Simulation summary

Sc6In2CN in Fm-3m, #225 was studied in GGA-PBE, where its volume per atom equals 18 Å^3/atom.
A neutral Te vacancy in a sheet of GeTe (36-atom cell) was studied in BLYP, where its VBM depth below vacuum equals 3.7 eV.
Within PET-OMat-S+D3(BJ) (machine-learned potential), Zn2SSe in P3m1 is found to have a volume per atom of 21 Å^3/atom.
Within MACE-MPA-0 (machine-learned potential), ordered SrHf0.5Ti0.5O3 in P4/mbm, #127 is found to have a volume per atom of 13 Å^3/atom.
Ag2Cr3SeS5Te in P3 was studied in r²SCAN (remark: doubtful: it includes the strain energy of another functional's geometry), where its E_form equals -0.4 eV atom⁻¹.
Within GGA-PBEsol, the (110) surface of TaWO4 in I41md (7.4 Å film) is found to have a surface energy γ of 1.5 J m⁻².
Within revPBE+D3(BJ), a (10-10)-oriented wurtzite indium mononitride surface in P6_3mc, #186 (film thickness 9.3 Å) is found to have a computed bandgap energy of 0.5 eV. Experiment gives bulk InN (wurtzite, P63mc) a band gap of 0.7 eV (298 K, approximate).
Cs3VCr2F12 in Amm2, #38 was studied in GGA-PBEsol, where its total magnetic moment per atom equals 0.4 μB/atom.
LaScBiAlO6 in R3, #146 was studied in GGA-PBE, where its VRH shear modulus G equals 51.92 GPa, its Young's modulus (Voigt–Reuss–Hill average) equals 136.8 GPa, its Γ-point frequency of the computational cell's topmost phonon branch equals 594.9 cm⁻¹, its excess enthalpy over a mechanical mixture of R-3 La2BiAlO6 and R-3 Sc2BiAlO6 equals 21.85 meV/atom, its isotropic Poisson ratio (VRH) equals 0.317 and its longitudinal sound velocity vl (polycrystalline) equals 5.503 km/s.
TiSnS3Te in P3m1, #156 was studied in LDA (remark: doubtful), where its electronic density of states near the Fermi level (within about 0.4 eV) equals 0.220 states/eV per atom.
Within r²SCAN, neutral Va_Ta (next to 6 N) in Ta2Nb2CN3 in P3m1, #156 (supercell size: 32 atoms) is found to have an average outward breathing displacement of the defect's nearest neighbours of 0.092 angstrom and a largest displacement magnitude among host-lattice atoms of 0.150 angstrom.
Within GGA-PBE, a (11-20)-oriented Na3Cl2I surface in P-3m1, #164 (film thickness 8.5 Å) is found to have a surface energy γ of 0.2 J m⁻².
a (10-10)-oriented NiAs-type chromium(II) telluride surface in P6_3/mmc, #194 (film thickness 10.5 Å) was studied in CHGNet 0.3.0 (machine-learned potential), where its surface energy γ equals 0.2 J m⁻².
Within r²SCAN, a (10-10)-oriented wurtzite cadmium monoxide surface (film thickness 6.2 Å) is found to have a VBM depth below vacuum of 6.0 eV.
a (11-20)-oriented GaBP2 surface in P3m1, #156 (film thickness 5.3 Å) was studied in HSE06@PBE, where its VBM depth below vacuum equals 5.7 eV.
A 2D sheet of InOCl (indium oxide chloride) in Pmmn, #59 (1L nanosheet) was studied in PBE+D3(BJ), where its energy of cleavage equals 0.2 J m⁻².
a (10-10)-oriented CrFeTe2 surface in P-3m1, #164 (film thickness 6.9 Å) was studied in GGA-PBEsol, where its surface energy γ equals 0.8 J m⁻².
A 2D sheet of Mo3S5Se in Cm, #8 (1L nanosheet) was studied in PBE+D3(BJ), where its E_form equals -0.9 eV atom⁻¹.
Within r²SCAN, Mg substituting for Ga in GaAlNP in R3m (14.3% Mg) (remark: doubtful: the moment doesn't fit the electron count, so bands are partly filled on this k-mesh) is found to have a total spin magnetic moment of the cell of 0.597 Bohr magnetons and a highest spin moment of any atom of 0.054 Bohr magnetons.
Within r²SCAN, the (001) surface of diamond cubic Si in Fd-3m (5.4 Å film, hydrogen-capped) is found to have a CBM depth below vacuum of 3.3 eV.
Within SCAN, a vanadium-on-molybdenum substitution (site 1 of 3) in WMo6C7 in P-6m2, #187 (doped with 16.7% vanadium) is found to have an electronic density of states near the Fermi level (within about 0.4 eV) of 0.305 states/eV per atom.
The (010) surface of CaMgC2N4 in C2/m (8.6 Å film) was studied in GGA-PBE, where its computed bandgap energy equals 3.1 eV.
Neutral Va_Ru in Ru3RhAl4 in Im-3m, #229 (supercell size: 32 atoms) was studied in GGA-PBEsol, where its electronic density of states near the Fermi level (within about 0.4 eV) equals 0.620 states/eV per atom.
Within GGA-PBE, ScTiB4 in Immm is found to have a mean Sc–neighbor distance (12 nearest neighbors) of 2.456 angstrom.
Within GGA-PBE, Ga5Sb4Bi in R3m, #160 is found to have a volume per atom of 31 Å^3/atom.
Within r²SCAN, Zn substituting for Al in IrCuAl2 in P4/mmm (6.25% Zn) is found to have a lattice constant a of 2.970 angstrom, a c-axis length of 5.975 angstrom, a doped-site bond distance d_avg, averaged over the 8 nearest neighbours of 2.608 angstrom and a lattice volume change on a per-atom basis of -0.002 %.
Within GGA-PBE, HfZrO4 in Pc is found to have a lattice constant a of 5.105 angstrom, a lattice parameter b of 5.075 angstrom and a c-axis length of 5.295 angstrom.
Sn_Ni in Ni2TlS2 in I4/mmm, #139 (substitution level 1/10) was studied in GGA-PBEsol, where its substitutional energy equals 1.5 eV.
Within rev-vdW-DF2, a (110)-oriented MoGeSi surface in I4mm, #107 (film thickness 11.5 Å) (remark: doubtful: it includes the strain energy of another functional's geometry) is found to have a surface energy γ of 2.2 J m⁻².
Within LAK, RuO2 in P42/mnm is found to have an electronic density of states near the Fermi level (within about 0.4 eV) of 0.553 states/eV per atom.
Within PET-OMAD-S (machine-learned potential), a (110) slab of CsLiCrO4 (lithium cesium chromate) in F-43m, #216 (film thickness 5.8 Å) is found to have a surface energy γ of 0.2 J m⁻².
Within r²SCAN, neutral Va_Al (4-fold site) in theta-aluminum(III) oxide (30-atom cell, O-rich growth conditions) is found to have a formation energy E_f of 4.3 eV.